DFT results

| Crystal | Case | Method | Remark | Quadrupole coupling C_Q of ⁶⁷Zn [MHz] |
|---|---|---|---|---|
| amorphous InGaZnO4 | Zn atom (bonded to 5 O; 3.67 Å from the defect) at an O vacancy (charge 0; the missing O was bonded to 2 In and 2 Ga; nearest metals In at 1.6 Å, Ga at 2.0 Å, Ga at 2.4 Å, In at 2.6 Å and Zn at 2.9 Å) | LAK on r²SCAN geometries | such values missed their lab check; a learned potential made the glass | 20.9 |